DFT results

Q: What does r²SCAN give for an O atom (neighbours Ga at 1.88 Å (which has 3 O), Ga at 1.88 Å (4 O), Zn at 2.09 Å (4 O); 2.52 Å from the defect) at an O vacancy (charge +1; the missing O was bonded to 2 Ga and 2 Zn; nearest metals Ga at 1.8 Å, Zn at 2.0 Å, Zn at 2.3 Å, Ga at 2.4 Å and Ga at 3.6 Å) in a-InGaZnO4 (cooling rate 3 K/ps) (remark: not checked against measurements; a learned potential made the glass; this form is never the stable one in HSE06)?
A: The ¹⁷O Fermi contact term is -45.1 MHz, the smallest-magnitude principal value of the ¹⁷O hyperfine tensor is -35.3 MHz, the intermediate-magnitude principal value of the ¹⁷O hyperfine tensor is -35.5 MHz and the largest-magnitude ¹⁷O A-tensor principal component is -64.6 MHz.

Q: What does r²SCAN give for an O atom (neighbours Ga at 1.85 Å (which has 4 O), Ga at 1.88 Å (4 O), Ga at 2.08 Å (5 O); 2.62 Å from the defect) at an O vacancy holding one H (charge 0; as H on metal; the missing O was bonded to 3 Ga; nearest metals Ga at 1.7 Å, Ga at 1.8 Å, Ga at 2.1 Å, Ga at 3.4 Å and Ga at 3.4 Å) in amorphous Ga2O3 (remark: not checked against measurements; a learned potential made the glass; this form is never the stable one in HSE06)?
A: The ¹⁷O Fermi contact term is -26.2 MHz, the smallest-magnitude principal value of the ¹⁷O hyperfine tensor is -19.9 MHz, the intermediate-magnitude principal value of the ¹⁷O hyperfine tensor is -20.1 MHz and the largest-magnitude ¹⁷O A-tensor principal component is -38.6 MHz.

Q: What does r²SCAN give for an O atom (neighbours Ga at 1.85 Å (which has 4 O), Zn at 1.94 Å (4 O), Zn at 2.04 Å (4 O), In at 2.39 Å (4 O); 2.77 Å from the defect) at an O vacancy (charge +1; the missing O was bonded to 2 In, 1 Ga and 1 Zn; nearest metals Zn at 1.6 Å, In at 1.9 Å, In at 2.4 Å, Ga at 2.6 Å and Ga at 3.7 Å) in amorphous phase of In-Ga-Zn-O with 2:3:1 cation stoichiometry (remark: not checked against measurements; a learned potential made the glass; it may ionize in a larger cell; this form is never the stable one in HSE06)?
A: The ¹⁷O Fermi contact term is -104 MHz, the smallest-magnitude principal value of the ¹⁷O hyperfine tensor is -93.0 MHz, the intermediate-magnitude principal value of the ¹⁷O hyperfine tensor is -93.0 MHz and the largest-magnitude ¹⁷O A-tensor principal component is -124 MHz.

Task: estimate the LAK on r2SCAN geometries result for an O atom (neighbours Zn at 1.92 Å (which has 4 O), Zn at 1.94 Å (4 O), In at 2.05 Å (3 O); 2.83 Å from the defect) at an O vacancy (charge +1; the missing O was bonded to 2 In and 2 Zn; nearest metals In at 1.8 Å, In at 2.3 Å, Zn at 2.5 Å, Zn at 2.9 Å and Zn at 2.9 Å) in a-InZnO (In:Zn = 1:3) (remark: not checked against measurements; a learned potential made the glass; it may ionize in a larger cell; this form is never the stable one in HSE06).
Answer: ¹⁷O Fermi contact term -74.0 MHz, smallest-magnitude principal value of the ¹⁷O hyperfine tensor -56.0 MHz, intermediate-magnitude principal value of the ¹⁷O hyperfine tensor -56.0 MHz and largest-magnitude ¹⁷O A-tensor principal component -110 MHz

Q: What does r²SCAN give for an O atom (neighbours Ga at 1.78 Å (which has 3 O), In at 2.09 Å (6 O), In at 2.19 Å (6 O); 3.19 Å from the defect) at an O vacancy holding one H (charge 0; as H on metal; the missing O was bonded to 1 In and 2 Ga; nearest metals In at 1.9 Å, Ga at 2.0 Å, Ga at 2.3 Å, Ga at 3.2 Å and Ga at 3.6 Å) in a-InGaO (In:Ga = 1:5) (remark: not checked against measurements; a learned potential made the glass; this form is never the stable one in HSE06)?
A: The ¹⁷O Fermi contact term is -13.8 MHz, the smallest-magnitude principal value of the ¹⁷O hyperfine tensor is -4.5 MHz, the intermediate-magnitude principal value of the ¹⁷O hyperfine tensor is -4.9 MHz and the largest-magnitude ¹⁷O A-tensor principal component is -32.0 MHz.

Task: estimate the LAK on r2SCAN geometries result for an O atom (neighbours Ga at 1.87 Å (which has 5 O), In at 2.09 Å (6 O), In at 2.19 Å (4 O), In at 2.40 Å (6 O); 3.58 Å from the defect) at an O vacancy (charge +1; the missing O was bonded to 2 In and 1 Ga; nearest metals In at 2.0 Å, Ga at 3.1 Å, In at 3.1 Å, Ga at 3.2 Å and Ga at 3.2 Å) in a-InGaO (In:Ga = 1:1) (remark: not checked against measurements; a learned potential made the glass; this form is never the stable one in HSE06).
Answer: ¹⁷O Fermi contact term -70.4 MHz, smallest-magnitude principal value of the ¹⁷O hyperfine tensor -58.6 MHz, intermediate-magnitude principal value of the ¹⁷O hyperfine tensor -58.9 MHz and largest-magnitude ¹⁷O A-tensor principal component -93.7 MHz

Task: estimate the LAK on r2SCAN geometries result for an O atom (neighbours Zn at 1.95 Å (which has 4 O), In at 2.10 Å (6 O), In at 2.14 Å (6 O); H at 2.27 Å; 2.27 Å from the defect) at interstitial H (charge 0; as H on metal; nearest metals Zn at 1.8 Å, Zn at 1.9 Å, Zn at 2.4 Å, In at 2.6 Å and In at 2.9 Å) in a-InZnO (In:Zn = 2:1) (remark: a learned potential made the glass; the structure isn't a minimum in HSE06; this form is never the stable one in HSE06).
Answer: ¹⁷O Fermi contact term -46.0 MHz, smallest-magnitude principal value of the ¹⁷O hyperfine tensor -16.0 MHz, intermediate-magnitude principal value of the ¹⁷O hyperfine tensor -16.0 MHz and largest-magnitude ¹⁷O A-tensor principal component -105 MHz

Task: estimate the r²SCAN result for an O atom (neighbours Ga at 1.78 Å (which has 3 O), Zn at 2.08 Å (4 O), In at 2.15 Å (5 O); 3.0 Å from the defect) at an O vacancy (charge +1; the missing O was bonded to 2 In, 1 Ga and 1 Zn; nearest metals In at 2.4 Å, In at 2.4 Å, Zn at 2.5 Å, Ga at 2.7 Å and Ga at 3.2 Å) in amorphous In-Ga-Zn oxide (In:Ga:Zn = 2:1:3) (remark: not checked against measurements; a learned potential made the glass; it may ionize in a larger cell; this form is never the stable one in HSE06).
Answer: ¹⁷O Fermi contact term -40.8 MHz, smallest-magnitude principal value of the ¹⁷O hyperfine tensor -28.2 MHz, intermediate-magnitude principal value of the ¹⁷O hyperfine tensor -28.9 MHz and largest-magnitude ¹⁷O A-tensor principal component -65.3 MHz

Q: What does LAK on r2SCAN geometries give for an O atom (neighbours Zn at 1.95 Å (which has 4 O), Zn at 1.96 Å (4 O), Zn at 1.96 Å (3 O), Zn at 2.08 Å (4 O); 2.51 Å from the defect) at interstitial H (charge 0; as H on metal; nearest metals Zn at 1.7 Å, Zn at 1.7 Å, Zn at 2.4 Å, Zn at 2.7 Å and Zn at 2.8 Å) in a-InZnO (In:Zn = 1:5) (remark: a learned potential made the glass; this form is never the stable one in HSE06)?
A: The ¹⁷O Fermi contact term is -21.5 MHz, the smallest-magnitude principal value of the ¹⁷O hyperfine tensor is -10.0 MHz, the intermediate-magnitude principal value of the ¹⁷O hyperfine tensor is -10.3 MHz and the largest-magnitude ¹⁷O A-tensor principal component is -44.0 MHz.

Task: estimate the r²SCAN result for an O atom (neighbours Ga at 1.84 Å (which has 3 O), Zn at 1.90 Å (4 O), Zn at 1.94 Å (4 O); 5.69 Å from the defect) at an O vacancy holding one H (charge 0; as H on metal; the missing O was bonded to 1 Ga and 3 Zn; nearest metals Zn at 1.7 Å, Zn at 2.0 Å, Ga at 2.2 Å, Zn at 2.3 Å and Ga at 3.3 Å) in a-GaZnO (Ga:Zn = 1:1) (remark: not checked against measurements; a learned potential made the glass; this form is never the stable one in HSE06).
Answer: ¹⁷O Fermi contact term -50.3 MHz, smallest-magnitude principal value of the ¹⁷O hyperfine tensor -39.0 MHz, intermediate-magnitude principal value of the ¹⁷O hyperfine tensor -39.4 MHz and largest-magnitude ¹⁷O A-tensor principal component -72.5 MHz

Task: estimate the r²SCAN result for an O atom (neighbours Zn at 1.96 Å (which has 4 O), In at 2.14 Å (5 O), In at 2.20 Å (5 O), In at 2.30 Å (4 O); 4.06 Å from the defect) at an O vacancy (charge +1; the missing O was bonded to 3 In; nearest metals In at 2.3 Å, In at 2.4 Å, In at 2.8 Å, In at 3.0 Å and In at 3.2 Å) in a-InZnO (In:Zn = 5:1) (remark: not checked against measurements; a learned potential made the glass; it may ionize in a larger cell; this form is never the stable one in HSE06).
Answer: ¹⁷O Fermi contact term -60.7 MHz, smallest-magnitude principal value of the ¹⁷O hyperfine tensor -53.4 MHz, intermediate-magnitude principal value of the ¹⁷O hyperfine tensor -53.7 MHz and largest-magnitude ¹⁷O A-tensor principal component -75.1 MHz

Task: estimate the HSE06 on r2SCAN geometries result for an O atom (neighbours Zn at 1.93 Å (which has 4 O), In at 2.09 Å (6 O), In at 2.22 Å (6 O); 3.24 Å from the defect) at an O vacancy (charge +1; the missing O was bonded to 1 In and 2 Zn; nearest metals Zn at 1.9 Å, In at 2.0 Å, Zn at 2.4 Å, Zn at 2.8 Å and In at 3.4 Å) in amorphous phase of In-Ga-Zn-O with 1:1:2 cation stoichiometry (remark: not checked against measurements; a learned potential made the glass; this form is never the stable one in HSE06).
Answer: ¹⁷O Fermi contact term -39.7 MHz, smallest-magnitude principal value of the ¹⁷O hyperfine tensor -28.6 MHz, intermediate-magnitude principal value of the ¹⁷O hyperfine tensor -28.8 MHz and largest-magnitude ¹⁷O A-tensor principal component -61.8 MHz

Task: estimate the r²SCAN result for an O atom (neighbours Ga at 1.81 Å (which has 4 O), Ga at 1.88 Å (3 O), Zn at 1.93 Å (4 O); 2.65 Å from the defect) at an O vacancy (charge +1; the missing O was bonded to 2 Ga and 2 Zn; nearest metals Ga at 1.7 Å, Zn at 2.4 Å, Zn at 2.7 Å, Ga at 2.9 Å and Zn at 3.3 Å) in amorphous Ga-Zn oxide (Ga:Zn = 1:2) (remark: not checked against measurements; a learned potential made the glass; it may ionize in a larger cell; this form is never the stable one in HSE06).
Answer: ¹⁷O Fermi contact term -76.0 MHz, smallest-magnitude principal value of the ¹⁷O hyperfine tensor -64.0 MHz, intermediate-magnitude principal value of the ¹⁷O hyperfine tensor -65.0 MHz and largest-magnitude ¹⁷O A-tensor principal component -100 MHz

Q: What does HSE06 on r2SCAN geometries give for an O atom (neighbours Ga at 1.85 Å (which has 4 O), Zn at 1.94 Å (4 O), In at 2.21 Å (6 O); H at 2.11 Å; 2.11 Å from the defect) at interstitial H (charge 0; as H on metal; nearest metals Zn at 1.8 Å, Ga at 2.2 Å, In at 3.2 Å, In at 3.3 Å and Ga at 3.3 Å) in amorphous phase of In-Ga-Zn-O with 1:2:1 cation stoichiometry (remark: a learned potential made the glass; the structure isn't a minimum in HSE06; this form is never the stable one in HSE06)?
A: The ¹⁷O Fermi contact term is -74.0 MHz, the smallest-magnitude principal value of the ¹⁷O hyperfine tensor is -40.0 MHz, the intermediate-magnitude principal value of the ¹⁷O hyperfine tensor is -40.0 MHz and the largest-magnitude ¹⁷O A-tensor principal component is -142 MHz.

Task: estimate the HSE06 on r2SCAN geometries result for an O atom (neighbours Ga at 1.79 Å (which has 3 O), Ga at 1.92 Å (5 O), Ga at 2.02 Å (5 O); 3.16 Å from the defect) at an O vacancy holding one H (charge 0; as H on metal; the missing O was bonded to 2 Ga and 1 Zn; nearest metals Ga at 1.8 Å, Ga at 2.0 Å, Zn at 2.4 Å, Ga at 3.1 Å and Ga at 3.1 Å) in a-GaZnO (Ga:Zn = 5:1) (remark: not checked against measurements; a learned potential made the glass; this form is never the stable one in HSE06).
Answer: ¹⁷O Fermi contact term -32.3 MHz, smallest-magnitude principal value of the ¹⁷O hyperfine tensor -15.4 MHz, intermediate-magnitude principal value of the ¹⁷O hyperfine tensor -16.3 MHz and largest-magnitude ¹⁷O A-tensor principal component -65.3 MHz

Q: What does LAK on r2SCAN geometries give for an O atom (neighbours In at 2.08 Å (which has 4 O), In at 2.16 Å (4 O), In at 2.31 Å (7 O), In at 2.34 Å (5 O); 2.4 Å from the defect) at an O vacancy (charge +1; the missing O was bonded to 3 In; nearest metals In at 2.0 Å, In at 2.1 Å, In at 2.5 Å, In at 3.4 Å and In at 3.7 Å) in amorphous In2O3 (a-In2O3) (remark: not checked against measurements; a learned potential made the glass; this form is never the stable one in HSE06)?
A: The ¹⁷O Fermi contact term is -45.6 MHz, the smallest-magnitude principal value of the ¹⁷O hyperfine tensor is -33.8 MHz, the intermediate-magnitude principal value of the ¹⁷O hyperfine tensor is -34.1 MHz and the largest-magnitude ¹⁷O A-tensor principal component is -68.8 MHz.

Q: What does LAK on r2SCAN geometries give for an O atom (neighbours Ga at 1.83 Å (which has 3 O), Zn at 1.95 Å (4 O), In at 2.16 Å (6 O); 2.6 Å from the defect) at an O vacancy (charge +1; the missing O was bonded to 1 In, 1 Ga and 1 Zn; nearest metals Ga at 1.6 Å, Zn at 1.7 Å, In at 2.3 Å, Zn at 3.4 Å and In at 3.5 Å) in amorphous phase of In-Ga-Zn-O with 5:1:3 cation stoichiometry (remark: not checked against measurements; a learned potential made the glass; it may ionize in a larger cell; this form is never the stable one in HSE06)?
A: The ¹⁷O Fermi contact term is -48.9 MHz, the smallest-magnitude principal value of the ¹⁷O hyperfine tensor is -38.0 MHz, the intermediate-magnitude principal value of the ¹⁷O hyperfine tensor is -38.3 MHz and the largest-magnitude ¹⁷O A-tensor principal component is -70.4 MHz.

Task: estimate the r²SCAN result for an O atom (neighbours Ga at 1.83 Å (which has 3 O), Zn at 1.95 Å (4 O), In at 2.16 Å (5 O); 3.12 Å from the defect) at an O vacancy (charge +1; the missing O was bonded to 2 Ga and 1 Zn; nearest metals Ga at 1.9 Å, Zn at 2.0 Å, Ga at 2.2 Å, Ga at 3.7 Å and Zn at 3.9 Å) in amorphous phase of In-Ga-Zn-O with 1:3:2 cation stoichiometry (remark: not checked against measurements; a learned potential made the glass; this form is never the stable one in HSE06).
Answer: ¹⁷O Fermi contact term -32.0 MHz, smallest-magnitude principal value of the ¹⁷O hyperfine tensor -19.9 MHz, intermediate-magnitude principal value of the ¹⁷O hyperfine tensor -20.2 MHz and largest-magnitude ¹⁷O A-tensor principal component -55.8 MHz

Q: What does r²SCAN give for an O atom (neighbours Ga at 1.85 Å (which has 3 O), Zn at 1.97 Å (4 O), Zn at 2.03 Å (4 O), Zn at 2.04 Å (4 O); 2.83 Å from the defect) at an O vacancy (charge +1; the missing O was bonded to 1 Ga and 2 Zn; nearest metals Ga at 1.7 Å, Zn at 1.9 Å, Zn at 2.0 Å, Ga at 3.1 Å and Zn at 3.2 Å) in amorphous Ga-Zn oxide (Ga:Zn = 1:5) (remark: not checked against measurements; a learned potential made the glass; this form is never the stable one in HSE06)?
A: The ¹⁷O Fermi contact term is -39.2 MHz, the smallest-magnitude principal value of the ¹⁷O hyperfine tensor is -29.3 MHz, the intermediate-magnitude principal value of the ¹⁷O hyperfine tensor is -29.5 MHz and the largest-magnitude ¹⁷O A-tensor principal component is -58.8 MHz.

Q: What does HSE06 on r2SCAN geometries give for an O atom (neighbours Zn at 1.99 Å (which has 4 O), In at 2.22 Å (5 O), In at 2.24 Å (6 O), In at 2.24 Å (6 O); 2.52 Å from the defect) with the most spin in its sphere at interstitial H (charge 0; as H on metal; nearest metals Zn at 1.7 Å, Zn at 1.8 Å, In at 2.4 Å, Zn at 3.2 Å and In at 3.3 Å) in a-InZnO (In:Zn = 1:1) (remark: a learned potential made the glass; the structure isn't a minimum in HSE06; this form is never the stable one in HSE06)?
A: The ¹⁷O Fermi contact term is -24.9 MHz, the smallest-magnitude principal value of the ¹⁷O hyperfine tensor is 4.7 MHz, the intermediate-magnitude principal value of the ¹⁷O hyperfine tensor is 5.2 MHz and the largest-magnitude ¹⁷O A-tensor principal component is -84.6 MHz.

Q: What does HSE06 on r2SCAN geometries give for an O atom (neighbours Ga at 1.95 Å (which has 4 O), In at 2.11 Å (5 O), In at 2.21 Å (5 O), In at 2.35 Å (6 O); 2.15 Å from the defect) at an O vacancy (charge +1; the missing O was bonded to 4 In; nearest metals In at 2.1 Å, In at 2.2 Å, In at 2.4 Å, In at 2.5 Å and Ga at 3.4 Å) in a-InGaO (In:Ga = 2:1) (remark: not checked against measurements; a learned potential made the glass; it may ionize in a larger cell; this form is never the stable one in HSE06)?
A: The ¹⁷O Fermi contact term is -79.8 MHz, the smallest-magnitude principal value of the ¹⁷O hyperfine tensor is -72.4 MHz, the intermediate-magnitude principal value of the ¹⁷O hyperfine tensor is -73.6 MHz and the largest-magnitude ¹⁷O A-tensor principal component is -93.3 MHz.

Q: What does r²SCAN give for an O atom (neighbours In at 2.07 Å (which has 4 O), In at 2.11 Å (5 O), In at 2.26 Å (6 O); 2.43 Å from the defect) at interstitial H (charge 0; as H on metal; nearest metals Ga at 1.9 Å, In at 2.4 Å, In at 2.5 Å, In at 2.6 Å and Ga at 2.9 Å) in amorphous In-Ga-Zn oxide (In:Ga:Zn = 3:2:1) (remark: a learned potential made the glass; this form is never the stable one in HSE06)?
A: The ¹⁷O Fermi contact term is -19.5 MHz, the smallest-magnitude principal value of the ¹⁷O hyperfine tensor is -7.5 MHz, the intermediate-magnitude principal value of the ¹⁷O hyperfine tensor is -8.1 MHz and the largest-magnitude ¹⁷O A-tensor principal component is -42.8 MHz.

Q: What does LAK on r2SCAN geometries give for an O atom (neighbours Zn at 1.91 Å (which has 3 O), Zn at 1.95 Å (4 O), Zn at 1.98 Å (4 O), Zn at 2.02 Å (4 O); H at 2.30 Å; 2.3 Å from the defect) at interstitial H (charge 0; as H on metal; nearest metals Zn at 1.8 Å, Zn at 1.8 Å, Ga at 2.4 Å, Ga at 2.7 Å and Zn at 3.0 Å) in amorphous In-Ga-Zn oxide (In:Ga:Zn = 1:3:6) (remark: a learned potential made the glass; the structure isn't a minimum in HSE06; this form is never the stable one in HSE06)?
A: The ¹⁷O Fermi contact term is -44.0 MHz, the smallest-magnitude principal value of the ¹⁷O hyperfine tensor is -16.0 MHz, the intermediate-magnitude principal value of the ¹⁷O hyperfine tensor is -16.8 MHz and the largest-magnitude ¹⁷O A-tensor principal component is -99.2 MHz.

Task: estimate the LAK on r2SCAN geometries result for an O atom (neighbours Ga at 1.85 Å (which has 3 O), In at 2.17 Å (6 O), In at 2.22 Å (6 O); 3.18 Å from the defect) at an O vacancy (charge +1; the missing O was bonded to 2 In, 1 Ga and 1 Zn; nearest metals Ga at 1.8 Å, In at 2.2 Å, In at 2.6 Å, Zn at 2.7 Å and Ga at 3.7 Å) in amorphous phase of In-Ga-Zn-O with 3:1:2 cation stoichiometry (remark: not checked against measurements; a learned potential made the glass; it may ionize in a larger cell; this form is never the stable one in HSE06).
Answer: ¹⁷O Fermi contact term -47.4 MHz, smallest-magnitude principal value of the ¹⁷O hyperfine tensor -37.2 MHz, intermediate-magnitude principal value of the ¹⁷O hyperfine tensor -37.3 MHz and largest-magnitude ¹⁷O A-tensor principal component -67.9 MHz

Q: What does r²SCAN give for an O atom (neighbours Ga at 1.86 Å (which has 3 O), Zn at 2.02 Å (4 O), In at 2.20 Å (6 O), Zn at 2.37 Å (6 O); 3.02 Å from the defect) at an O vacancy (charge +1; the missing O was bonded to 1 Ga and 2 Zn; nearest metals Ga at 1.8 Å, Zn at 2.0 Å, Zn at 2.8 Å, Zn at 3.0 Å and Zn at 3.3 Å) in amorphous phase of In-Ga-Zn-O with 2:1:1 cation stoichiometry (remark: not checked against measurements; a learned potential made the glass; this form is never the stable one in HSE06)?
A: The ¹⁷O Fermi contact term is -40.1 MHz, the smallest-magnitude principal value of the ¹⁷O hyperfine tensor is -28.7 MHz, the intermediate-magnitude principal value of the ¹⁷O hyperfine tensor is -28.8 MHz and the largest-magnitude ¹⁷O A-tensor principal component is -63.0 MHz.

Q: What does HSE06 on r2SCAN geometries give for an O atom (neighbours Zn at 2.03 Å (which has 4 O), Zn at 2.08 Å (4 O), In at 2.25 Å (5 O), In at 2.26 Å (6 O); 2.56 Å from the defect) at interstitial H (charge 0; as H on metal; nearest metals Zn at 1.7 Å, Zn at 2.0 Å, Zn at 2.5 Å, In at 2.6 Å and Zn at 3.0 Å) in amorphous phase of In-Ga-Zn-O with 5:1:6 cation stoichiometry (remark: a learned potential made the glass; the structure isn't a minimum in HSE06; this form is never the stable one in HSE06)?
A: The ¹⁷O Fermi contact term is -22.0 MHz, the smallest-magnitude principal value of the ¹⁷O hyperfine tensor is -8.1 MHz, the intermediate-magnitude principal value of the ¹⁷O hyperfine tensor is -8.5 MHz and the largest-magnitude ¹⁷O A-tensor principal component is -49.3 MHz.